half-Heusler ScNiSb | r2SCAN meta-GGA | electron band mass: 0.80 m0
potassium lanthanum titanium oxide KLaTi$_{2}$O$_{6}$ (space group Amm2), [100], [001] shear strain component = +1.12% | GGA-PBE | electron band mass: 1.01 m0
TaNbO5 (space group Pm), +3% uniaxial strain along [001] | GGA-PBE (remark: doubtful) | electron band mass: 0.82 m0
Cd3ZnTe2Se2 (space group Amm2), -1.2% uniaxial strain along [001] | vdW-DF-cx | electron band mass: 0.06 m0
lead zirconium tin oxide Pb$_{2}$ZrSnO$_{6}$ (space group I4mm) | GGA-PBE | electron band mass: 0.31 m0
Cs5NaSe3 (space group P-62m) | GGA-PBE | electron band mass: 0.31 m0
aluminum gallium arsenide AlGaAs$_{2}$ (space group P$\bar{4}$m2), lattice parameters set to AlGaP$_{2}$ values | TASK | electron band mass: 0.40 m0
Hf$_{2}$ZrGeSi$_{2}$N$_{8}$ (space group C2), uniaxial strain ε = +2% along [010] | GGA-PBEsol (remark: doubtful: the differences between the cells may be largely numerical noise or rounding) | electron band mass: 0.67 m0
KAgMnS2 (space group I-4m2) | GGA-PBE (remark: not the ground state) | electron band mass: 1.83 m0
AuTeI (space group P2$_{1}$/c) | optB88-vdW | electron band mass: 0.80 m0
barium tin oxide BaSn$_{3}$O$_{4}$ (space group Cm), lattice parameters set to PbSn$_{3}$O$_{4}$ values | GGA-PBE | electron band mass: 0.84 m0
Sn$_{2}$GeSeTe$_{2}$ (space group P$\bar{3}$m1) | optB88-vdW (remark: doubtful: the gap is so narrow that the bands may be inverted) | electron band mass: 0.11 m0
TiSiO$_{4}$ (space group Cmmm), under biaxial strain of +1% in the (001) plane, other dimensions fixed | r2SCAN meta-GGA | electron band mass: 0.90 m0
scandium aluminum oxide ScAlO$_{3}$ (space group R3c) | r2SCAN meta-GGA (remark: doubtful) | electron band mass: 2.88 m0
AlPO$_{4}$ (space group I$\bar{4}$), ε$_{biax}$ = -0.75% in the (001) plane | DFT-LDA | electron band mass: 0.56 m0
Zr$_{2}$S$_{3}$Se, two-dimensional structure | r2SCAN meta-GGA (remark: doubtful) | electron band mass: 5.66 m0